## Ho3Ga5O12 garnet, at 600 K
r²SCAN results
upper cut-off frequency enclosing 50% of the integrated spectral thermal conductivity κ(ω): 46 cm⁻¹
upper cut-off frequency enclosing 90% of the integrated spectral thermal conductivity κ(ω): 92 cm⁻¹

## CaMnP4O12 (C2/c), at 300 K
r2SCAN+U results
upper cut-off frequency enclosing 90% of the integrated spectral thermal conductivity κ(ω): 254 cm⁻¹

## cubic LaCu3Fe4O12 (Im-3, #204), at 600 K
r2SCAN+U results
upper cut-off frequency enclosing 50% of the integrated spectral thermal conductivity κ(ω): 66 cm⁻¹
upper cut-off frequency enclosing 90% of the integrated spectral thermal conductivity κ(ω): 201 cm⁻¹

## cubic Sr3Y2Ge3O12 (Ia-3d, #230), at 300 K
r²SCAN results
upper cut-off frequency enclosing 50% of the integrated spectral thermal conductivity κ(ω): 44 cm⁻¹
upper cut-off frequency enclosing 90% of the integrated spectral thermal conductivity κ(ω): 144 cm⁻¹

## CaGe(SO4)3 (R3c), at 300 K
r²SCAN results
upper cut-off frequency enclosing 90% of the integrated spectral thermal conductivity κ(ω): 234 cm⁻¹

## monoclinic K3Co2F7 (C2, #5), at 300 K
r2SCAN+U results
upper cut-off frequency enclosing 50% of the integrated spectral thermal conductivity κ(ω): 65 cm⁻¹
upper cut-off frequency enclosing 90% of the integrated spectral thermal conductivity κ(ω): 289 cm⁻¹

## cubic Ca3Ge3Mo2O12 (Ia-3d, #230), at 600 K
r2SCAN+U results
upper cut-off frequency enclosing 50% of the integrated spectral thermal conductivity κ(ω): 58 cm⁻¹
upper cut-off frequency enclosing 90% of the integrated spectral thermal conductivity κ(ω): 168 cm⁻¹

## MgUB2O7 (Pbcm), at 300 K
r²SCAN results
upper cut-off frequency enclosing 50% of the integrated spectral thermal conductivity κ(ω): 54 cm⁻¹
upper cut-off frequency enclosing 90% of the integrated spectral thermal conductivity κ(ω): 167 cm⁻¹

## rhombohedral ScNb3(PO4)6 (R3, #146), at 300 K
r²SCAN results
upper cut-off frequency enclosing 90% of the integrated spectral thermal conductivity κ(ω): 255 cm⁻¹

## A-site-ordered perovskite LaMn3Cr4O12, at 300 K
r2SCAN+U results
upper cut-off frequency enclosing 50% of the integrated spectral thermal conductivity κ(ω): 70 cm⁻¹
upper cut-off frequency enclosing 90% of the integrated spectral thermal conductivity κ(ω): 212 cm⁻¹

## triclinic RbAu(SO4)2 (P-1, #2), at 300 K
r²SCAN results
upper cut-off frequency enclosing 50% of the integrated spectral thermal conductivity κ(ω): 64 cm⁻¹

## KEr(SO4)2 (P21/c), at 300 K
r²SCAN results
upper cut-off frequency enclosing 90% of the integrated spectral thermal conductivity κ(ω): 175 cm⁻¹

## hexagonal Ba3Ta6Si4O26 (P-62m, #189), at 300 K
r²SCAN results
upper cut-off frequency enclosing 50% of the integrated spectral thermal conductivity κ(ω): 61 cm⁻¹
upper cut-off frequency enclosing 90% of the integrated spectral thermal conductivity κ(ω): 296 cm⁻¹

## A-site-ordered perovskite SmCu3Fe4O12, at 600 K
r2SCAN+U results
upper cut-off frequency enclosing 50% of the integrated spectral thermal conductivity κ(ω): 65 cm⁻¹
upper cut-off frequency enclosing 90% of the integrated spectral thermal conductivity κ(ω): 249 cm⁻¹

## P2O5 (Fdd2), at 600 K
r²SCAN results
upper cut-off frequency enclosing 50% of the integrated spectral thermal conductivity κ(ω): 140 cm⁻¹
upper cut-off frequency enclosing 90% of the integrated spectral thermal conductivity κ(ω): 505 cm⁻¹

## monoclinic NaBS2O8 (P2/c, #13), at 300 K
r²SCAN results
upper cut-off frequency enclosing 50% of the integrated spectral thermal conductivity κ(ω): 77 cm⁻¹

## Mn4P6N12S (I-43m), at 600 K
r²SCAN results
upper cut-off frequency enclosing 50% of the integrated spectral thermal conductivity κ(ω): 62 cm⁻¹
upper cut-off frequency enclosing 90% of the integrated spectral thermal conductivity κ(ω): 213 cm⁻¹

## cubic Tl2B12H12 (Fm-3, #202), at 300 K
r²SCAN results
upper cut-off frequency enclosing 50% of the integrated spectral thermal conductivity κ(ω): 21 cm⁻¹
upper cut-off frequency enclosing 90% of the integrated spectral thermal conductivity κ(ω): 49 cm⁻¹

## Mg3Si2O5(OH)4 (P31m), at 300 K
r2SCAN+rVV10 results
upper cut-off frequency enclosing 50% of the integrated spectral thermal conductivity κ(ω): 105 cm⁻¹

## rhombohedral GaNb3(PO4)6 (R3, #146), at 300 K
r²SCAN results
upper cut-off frequency enclosing 50% of the integrated spectral thermal conductivity κ(ω): 80 cm⁻¹
upper cut-off frequency enclosing 90% of the integrated spectral thermal conductivity κ(ω): 234 cm⁻¹

## rhombohedral SrTc2O8 (R-3, #148), at 300 K
r²SCAN results
upper cut-off frequency enclosing 50% of the integrated spectral thermal conductivity κ(ω): 42 cm⁻¹
upper cut-off frequency enclosing 90% of the integrated spectral thermal conductivity κ(ω): 326 cm⁻¹

## monoclinic Ag2Al2SnS6 (C2/m, #12), at 300 K
r²SCAN results
upper cut-off frequency enclosing 50% of the integrated spectral thermal conductivity κ(ω): 72 cm⁻¹
upper cut-off frequency enclosing 90% of the integrated spectral thermal conductivity κ(ω): 179 cm⁻¹

## orthorhombic CaLaO(BO3) (Pnma, #62), at 300 K
r²SCAN results
upper cut-off frequency enclosing 90% of the integrated spectral thermal conductivity κ(ω): 255 cm⁻¹

## apatite Ca5(PO4)3F, at 300 K
r²SCAN results
upper cut-off frequency enclosing 90% of the integrated spectral thermal conductivity κ(ω): 225 cm⁻¹

## hexagonal KPuO2(CO3) (P6_3/mmc, #194), at 300 K
r²SCAN results
upper cut-off frequency enclosing 90% of the integrated spectral thermal conductivity κ(ω): 277 cm⁻¹